Simulation summary

We ran r2SCAN-D4/SMD//B3LYP-D4 on the wet-etch step in which aqueous F⁻ breaks the Si-O bond of the SiO2 cluster model Si(OSiH3)(OH)2-OSiH3 (4 additional explicit water molecules, 1 M etchant, associative mechanism) (remark: this method missed its lab check) and found that its Gibbs free energy of association of the separated reactants into the reactant complex at 25 °C is 1.5 kJ/mol, its relative Gibbs energy of TS1 (Si-F formation, 25 °C, separated reactants taken as zero) is 32.2 kJ/mol, its Gibbs free energy of the intermediate (adduct) relative to the separated reactants at 25 °C is 18.0 kJ/mol, its ΔG_TS2 relative to the free reactants (Si-O breaking, T = 25 °C) is 50.0 kJ/mol and its G_rel of the product complex (25 °C, reference: infinitely separated reactants) is 15.3 kJ/mol.
We ran ωB97M-V/SMD//B3LYP-D4 on the aqueous cleavage of the Si-N bond of SiF3-NHBH2 (a cluster model of SiBN) by HF with H3O⁺ (3 further explicit waters, etchant at 1 mol/L, its parts already together, associative path) (remark: this method missed its lab check) and found that its Gibbs free energy of association of the separated reactants into the reactant complex at 25 °C is 27.6 kJ/mol, its Gibbs free energy difference ΔG at 25 °C of transition state 1 (Si-F formation accompanied by H transfer) with respect to the sum of the isolated reactants is 39.2 kJ/mol, its Gibbs free energy of the first intermediate (adduct) relative to the separated reactants at 25 °C is 29.8 kJ/mol, its G_rel of the 2nd TS (H transfer, 25 °C, reference: reactants at infinite separation) is 56.7 kJ/mol, its free energy of intermediate 2 (an adduct) with respect to the isolated reactants at 25 °C is 12.0 kJ/mol and its G_rel of the product complex (25 °C, reference: infinitely separated reactants) is -28.8 kJ/mol.
When the aqueous cleavage of the Ge-Ge bond of Ge(OH)F2-GeH3 (a cluster model of germanium) by OH⁻ (3 further explicit waters, etchant at 1 mol/L, associative path) is calculated with ωB97M-V/C-PCM//B3LYP-D4 (remark: this method missed its lab check), the Gibbs free energy of association of the separated reactants into the reactant complex at 25 °C is -14.4 kJ/mol, the ΔG(separated reactants → TS1) for Ge-O formation with 2 H transfers at 25 °C is 1.5 kJ/mol, the Gibbs free energy of the first intermediate (adduct) relative to the separated reactants at 25 °C is -65.0 kJ/mol, the Gibbs free energy ΔG at 25 °C of the second transition state, in which the Ge–Ge bond breaks, referenced to infinitely separated reactants is 58.3 kJ/mol, the relative Gibbs energy ΔG of INT2 (bond cleaved, incoming group bound to the central atom, 25 °C, separated reactants as zero) is 49.4 kJ/mol and the G_rel of the 3rd TS (H transfer, T = 25 °C, zero at separated reactants) is 56.7 kJ/mol.
When Ti-N scission by HCl at an oxidized Ti nitride surface (aqueous, cluster model TiF3-NH2) (explicit solvation by 3 extra waters, 1 molar etchant in preassociated form, bond from metal to entering group formed first) is calculated with ωB97M-V/C-PCM//B3LYP-D4 (remark: this method missed its lab check; includes the metal's uptake of water; the metal may hold too few waters), the Gibbs free energy of association of the separated reactants into the reactant complex at 25 °C is -121.4 kJ/mol, the Gibbs free energy difference ΔG at 25 °C of transition state 1 (Ti-Cl formation accompanied by H transfer) with respect to the sum of the isolated reactants is -63.4 kJ/mol, the Gibbs free energy of the intermediate (bond intact, new non-water ligand on the metal) relative to the separated reactants at 25 °C is -121.0 kJ/mol, the ΔG_TS2 relative to the free reactants (Ti-N breaking, T = 25 °C) is -55.4 kJ/mol and the G_rel of the product complex (25 °C, reference: infinitely separated reactants) is -144.9 kJ/mol.
When the aqueous cleavage of the Si-Si bond of Si(OH)-Si at a corner of a ten-atom cage cut from silicon and capped with H, as on a (111) face (a cluster model of silicon) by water (helped by H3PO4) (3 additional explicit water molecules, 1 M etchant, associative mechanism) is calculated with ωB97M-V/SMD//B3LYP-D4 (remark: this method missed its lab check), the Gibbs free energy of association of the separated reactants into the reactant complex at 25 °C is 9.8 kJ/mol, the Gibbs free energy difference ΔG at 25 °C of transition state 1 (Si-O formation accompanied by H transfer) with respect to the sum of the isolated reactants is 90.0 kJ/mol, the Gibbs free energy of the first intermediate (adduct) relative to the separated reactants at 25 °C is 89.1 kJ/mol, the relative Gibbs energy ΔG of INT2 (bond cleaved, incoming group bound to the central atom, 25 °C, separated reactants as zero) is 102.6 kJ/mol and the G_rel of the product complex (25 °C, reference: infinitely separated reactants) is -52.1 kJ/mol.
We ran LC-ωPBE-D3(BJ)/SMD//B3LYP-D4 on Si–O bond scission in Si(CH3)(OH)2–OSi(OH)3 (low-k SiCOH cluster model) by H3PO4 together with H3O⁺ in water (with 3 extra water molecules treated explicitly, 1 mol L⁻¹ preassembled etchant, via an associative pathway) (remark: this method missed its lab check) and found that its Gibbs free energy of association of the separated reactants into the reactant complex at 25 °C is 12.9 kJ/mol, its Gibbs free energy difference ΔG at 25 °C of transition state 1 (Si-O formation accompanied by H transfer) with respect to the sum of the isolated reactants is 59.3 kJ/mol, its Gibbs free energy of the first intermediate (adduct) relative to the separated reactants at 25 °C is 47.0 kJ/mol, its G_rel of the 2nd TS (H transfer, 25 °C, reference: reactants at infinite separation) is 69.6 kJ/mol, its free energy of intermediate 2 (an adduct) with respect to the isolated reactants at 25 °C is 70.3 kJ/mol and its Gibbs free energy of TS3 (Si-O bond cleavage) relative to the separated reactants at 25 °C is 79.0 kJ/mol.
When Sn–O bond cleavage in Sn(OH)2F-OSn(OH)3 (a cluster model of SnO2) by HCl in aqueous solution (explicit solvation by 3 extra waters, 1 molar etchant in preassociated form, bond from metal to entering group formed first) is calculated with ωB97M-V/SMD//B3LYP-D4 (remark: this method missed its lab check; includes the metal's uptake of water; the metal may hold too few waters; forms with a further bridge, which can be much lower, were left out), the Gibbs free energy of association of the separated reactants into the reactant complex at 25 °C is -102.4 kJ/mol, the relative Gibbs energy of TS1 (Sn-Cl formation, 25 °C, separated reactants taken as zero) is -87.2 kJ/mol, the Gibbs free energy of the intermediate (bond intact, new non-water ligand on the metal) relative to the separated reactants at 25 °C is -151.2 kJ/mol, the ΔG_TS2 relative to the free reactants (Sn-O breaking, T = 25 °C) is -101.4 kJ/mol and the G_rel of the product complex (25 °C, reference: infinitely separated reactants) is -119.8 kJ/mol.
We ran r2SCAN-D4/SMD//B3LYP-D4 on the aqueous cleavage of the Si-Si bond of SiH(OSiH3)2-SiH3 (a cluster model of silicon's native oxide) by F⁻ with NH4⁺ (with 3 extra water molecules treated explicitly, 1 mol L⁻¹ preassembled etchant, via an associative pathway) (remark: this method missed its lab check) and found that its Gibbs free energy of association of the separated reactants into the reactant complex at 25 °C is 22.6 kJ/mol, its relative Gibbs energy of TS1 (Si-F formation, 25 °C, separated reactants taken as zero) is 38.8 kJ/mol, its Gibbs free energy of the first intermediate (adduct) relative to the separated reactants at 25 °C is 27.3 kJ/mol, its Gibbs free energy ΔG at 25 °C of the second transition state, in which the Si–Si bond breaks, referenced to infinitely separated reactants is 60.3 kJ/mol, its relative Gibbs energy ΔG of INT2 (bond cleaved, incoming group bound to the central atom, 25 °C, separated reactants as zero) is 43.0 kJ/mol and its Gibbs free energy of TS3 (2 H transfers) relative to the separated reactants at 25 °C is 42.8 kJ/mol.
When Si nitride Si-N bond cleavage by HF2⁻ (Si(NH2)2(OH)-NHSiH3 cluster, aqueous phase) (1 additional explicit water molecule(s), etchant 1 mol/L, associative pathway) is calculated with DLPNO-CCSD(T)/CBS//B3LYP-D4 plus ωB97M-V/SMD solvation (remark: this method missed its lab check; with so few waters the separated reactants lie too high, so the etchant seems too reactive), the Gibbs free energy of association of the separated reactants into the reactant complex at 25 °C is 17.2 kJ/mol, the relative Gibbs energy of TS1 (Si-F formation, 25 °C, separated reactants taken as zero) is 59.6 kJ/mol, the Gibbs free energy of the first intermediate (adduct) relative to the separated reactants at 25 °C is -15.5 kJ/mol, the G_rel of the 2nd TS (H transfer, 25 °C, reference: reactants at infinite separation) is 56.6 kJ/mol, the free energy of intermediate 2 (an adduct) with respect to the isolated reactants at 25 °C is 53.5 kJ/mol and the G_rel of the 3rd TS (H transfer, T = 25 °C, zero at separated reactants) is 55.6 kJ/mol.
When the aqueous cleavage of the Si-Si bond of SiH(OSiH3)2-SiH3 (a cluster model of silicon's native oxide) by OH⁻ with N(CH3)4⁺ (with 3 extra water molecules treated explicitly, 1 mol L⁻¹ preassembled etchant, via an associative pathway) is calculated with LC-ωPBE-D3(BJ)/SMD//B3LYP-D4 (remark: this method missed its lab check), the Gibbs free energy of association of the separated reactants into the reactant complex at 25 °C is 26.8 kJ/mol, the Gibbs free energy difference ΔG at 25 °C of transition state 1 (Si-O formation accompanied by H transfer) with respect to the sum of the isolated reactants is 31.4 kJ/mol, the Gibbs free energy of the first intermediate (adduct) relative to the separated reactants at 25 °C is -8.3 kJ/mol, the Gibbs free energy ΔG at 25 °C of the second transition state, in which the Si–Si bond breaks, referenced to infinitely separated reactants is 18.9 kJ/mol, the relative Gibbs energy ΔG of INT2 (bond cleaved, incoming group bound to the central atom, 25 °C, separated reactants as zero) is -7.2 kJ/mol and the G_rel of the 3rd TS (H transfer, T = 25 °C, zero at separated reactants) is -9.2 kJ/mol.
We ran ωB97M-V/C-PCM//B3LYP-D4 on the aqueous cleavage of the In-N bond of InF2(H2O)-NHIn(OH)2(H2O) (a cluster model of InN) by HF with H3O⁺ (3 further explicit waters, etchant at 1 mol/L, its parts already together, a path on which the metal first binds the new group) (remark: this method missed its lab check; includes the metal's uptake of water; the metal may hold too few waters; forms with a further bridge, which can be much lower, were left out) and found that its Gibbs free energy of association of the separated reactants into the reactant complex at 25 °C is -141.8 kJ/mol, its relative Gibbs energy of TS1 (In-F formation, 25 °C, separated reactants taken as zero) is -117.9 kJ/mol, its Gibbs free energy of the intermediate (bond intact, new non-water ligand on the metal) relative to the separated reactants at 25 °C is -163.3 kJ/mol, its ΔG‡ of TS2 (In–N scission with 2 H transfers, 25 °C) measured from the separated reactants is -75.3 kJ/mol and its G_rel of the product complex (25 °C, reference: infinitely separated reactants) is -186.8 kJ/mol.
When Si-H oxidation at an edge SiH-H site of an H-terminated Si₁₀ cluster model of Si(100), by aqueous H2O2/NH3 (microsolvated by 3 additional waters, 1 M etchant with its components preassociated, oxidation via a stepwise route) is calculated with PBE0-D3(BJ)/SMD//B3LYP-D4 (remark: this method missed its lab check), the Gibbs free energy of association of the separated reactants into the reactant complex at 25 °C is 28.6 kJ/mol, the relative Gibbs energy of TS1 (Si-O formation, 25 °C, separated reactants taken as zero) is 63.2 kJ/mol, the Gibbs free energy of the intermediate (adduct) relative to the separated reactants at 25 °C is 50.4 kJ/mol, the second transition-state free energy at 25 °C for oxygen–hydrogen bond formation with hydrogen transfer and cleavage of the Si–H and O–O bonds, referenced to infinitely separated reactants is 91.9 kJ/mol and the G_rel of the product complex (25 °C, reference: infinitely separated reactants) is -391.4 kJ/mol.